Computed values

Compound, Case, Functional, Remark, Result
"freestanding ZrO2 membrane with (100) faces and 6 cation layers, derived from the polar oIII polymorph (Pca2_1)", "polar c axis, coverage of 2 HCl per 26 Å² on each face", one-shot HSE06 on r2SCAN+rVV10 orbitals and geometries, this method missed its lab check; sensitive to the arrangement of H; the k-mesh can miss a band edge, "IP (bulk VBM, average of both sides) 9.58 eV"
"freestanding HfO2 membrane with (100) faces and 4 cation layers, derived from the cubic Fm-3m polymorph", nothing adsorbed on either face, r2SCAN+rVV10, "not checked against measurements; the film left that phase as it relaxed, and what it became depends on the search; the k-mesh can miss a band edge", average ionization potential of the two surfaces 7.61 eV; average electron affinity (EA) of the top and bottom surfaces 3.33 eV; calculated band gap (counting any surface states) 4.27 eV
"freestanding Hf0.5Zr0.5O2 membrane with (100) faces and 6 cation layers, derived from the polar oIII polymorph (Pca2_1)", "spontaneous polarization along c, Hf and Zr on alternating atomic planes, 2:1 F-for-O exchange, 1 O replaced per 26 Å² of each surface", one-shot HSE06 on r2SCAN+rVV10 orbitals and geometries, not checked against measurements; the k-mesh can miss a band edge, ionization potential of the positively poled surface 8.90 eV; ionisation energy at the polarisation's negative face 9.09 eV; E_vac − E_CBM at the positive polar face 3.10 eV; electron affinity of the negative polar surface 3.29 eV; calculated band gap (counting any surface states) 5.80 eV
free-standing (0001) film of 6 cation layers cut from layered hexagonal (P63/mmc) ZnO, "indices defined for lattice constants 3.4, 3.4, 4.4 Å, nothing adsorbed", HSE06 on r2SCAN+rVV10 geometries, not checked against measurements; the k-mesh can miss a band edge, average ionization potential of the two surfaces 6.48 eV; average electron affinity (EA) of the top and bottom surfaces 3.56 eV; calculated band gap (counting any surface states) 2.92 eV
freestanding rutile-type TiO2 (P42/mnm) nanosheet with (110) faces and a thickness of 4 cation layers, "2×1 supercell, 2 HCl adsorbed on each surface per 38 Å² cell", one-shot HSE06 on r2SCAN+rVV10 orbitals and geometries, not checked against measurements; sensitive to the arrangement of H; the k-mesh can miss a band edge, average ionization potential of the two surfaces 8.27 eV
"freestanding corundum-type Al2O3 (α phase, R-3c) nanosheet with (01-12) faces and a thickness of 8 cation layers", "orientation given for a 4.8 × 4.8 × 13.0 Å bulk cell, each surface carrying 1 adsorbed NH3 per 24 Å²", one-shot HSE06 on r2SCAN+rVV10 orbitals and geometries, this method missed its lab check; sensitive to the arrangement of H; the k-mesh can miss a band edge, "IP (bulk VBM, average of both sides) 5.55 eV"
substrate-free film of 10 cation planes cut parallel to (110) from a halite-type MgO crystal (Fm-3m), "2×2 cell of area 50 Å², 2 O added to each side in a peroxo configuration", r2SCAN+rVV10, not checked against measurements; the k-mesh can miss a band edge, average ionization potential of the two surfaces 5.69 eV; average electron affinity (EA) of the top and bottom surfaces 2.02 eV; calculated band gap (counting any surface states) 3.66 eV
isolated GaN(11-20) slab of 10 cation planes built from the P6_3mc wurtzite phase, clean film held at +2% biaxial lattice strain, one-shot HSE06 on r2SCAN+rVV10 orbitals and geometries, this method missed its lab check; the k-mesh can miss a band edge, "IP (bulk VBM, average of both sides) 6.53 eV"
"freestanding Hf0.5Zr0.5O2 membrane with (100) faces and 6 cation layers, derived from the polar oIII polymorph (Pca2_1)", "polar axis c, Hf and Zr in alternate planes, 1×2 cell, bare, doped with 2 Y for Hf and 1 O vacancy per 51 Å² cell, dopants in the middle layers", one-shot HSE06 on r2SCAN+rVV10 orbitals and geometries, not checked against measurements; the doped film is only metastable; the k-mesh can miss a band edge, ionisation energy (face with the higher vacuum level before doping) 8.17 eV; ionisation energy (face with the lower vacuum level before doping) 8.42 eV; electron affinity (face with the higher vacuum level before doping) 2.92 eV; electron affinity (face with the lower vacuum level before doping) 3.17 eV; calculated band gap (counting any surface states) 5.25 eV
isolated slab of 6 cation layers cut parallel to the (100) plane of β-Ga2O3 (space group C2/m), "indexed on a 12.2 × 3.0 × 5.8 Å cell, 2×1 cell, with 2 × (O replaced by NH) on each face per 35 Å² cell", r2SCAN+rVV10, the same calculation in HSE06 missed its lab check; sensitive to the arrangement of H; the k-mesh can miss a band edge, "IP (bulk VBM, average of both sides) 5.83 eV"
"freestanding HfO2 membrane with (001) faces and 6 cation layers, derived from the polar oIII polymorph (Pca2_1)", "polar direction c, 1×2 lateral cell, positive face capped with 2 OH⁻ and negative face with 2 H⁺, 2 Lu atoms on the Hf sublattice and 1 vacant O site per 52 Å² cell, dopants confined to the outermost cation layer of the negative-polarity face", r2SCAN+rVV10, not checked against measurements; sensitive to the arrangement of H; the k-mesh can miss a band edge; 4f levels left out, ionization potential of the positively poled surface 6.74 eV; ionisation energy at the polarisation's negative face 5.47 eV; E_vac − E_CBM at the positive polar face 3.06 eV; electron affinity of the negative polar surface 1.80 eV; calculated band gap (counting any surface states) 3.67 eV
"Pbcn GeO2 (001) slab model (α-PbO2 prototype, 6 cation layers, no substrate)", "indices defined for lattice constants 4.3, 5.3, 4.8 Å, nothing adsorbed", r2SCAN+rVV10, not checked against measurements; the k-mesh can miss a band edge, average ionization potential of the two surfaces 7.92 eV; average electron affinity (EA) of the top and bottom surfaces 5.12 eV; calculated band gap (counting any surface states) 2.81 eV
substrate-free film of 6 cation planes cut parallel to (100) from a halite-type AlN crystal (Fm-3m), nothing adsorbed on either face, one-shot HSE06 on r2SCAN+rVV10 orbitals and geometries, not checked against measurements; the k-mesh can miss a band edge, average ionization potential of the two surfaces 5.50 eV; average electron affinity (EA) of the top and bottom surfaces 1.06 eV; calculated band gap (counting any surface states) 4.43 eV
freestanding rutile-type SnO2 (P42/mnm) nanosheet with (100) faces and a thickness of 8 cation layers, nothing adsorbed on either face, one-shot HSE06 on r2SCAN+rVV10 orbitals and geometries, not checked against measurements; the k-mesh can miss a band edge, average ionization potential of the two surfaces 9.23 eV